DFT results

According to SOGGA11, SrCa3Pt2Pd (R3m) has a formation energy of -0.59 eV/atom.